Crystal; Symmetry; System; Functional; Result; observed
hexagonal iron germanide; -; -; LDA; "density of electronic states g(E) within roughly 0.2 eV on either side of the Fermi level 0.837 states/eV per atom; spin polarisation in the vicinity of the Fermi level -54.77 %; maximum local spin moment 1.386 μ_B"; ordered moment = 1.7 μB (hexagonal, for Fe, neutron diffraction)
CuSe2; Pnnm; (010) surface, 15.3 Å film; PBE; density of electronic states g(E) within roughly 0.2 eV on either side of the Fermi level 0.523 states/eV per atom; -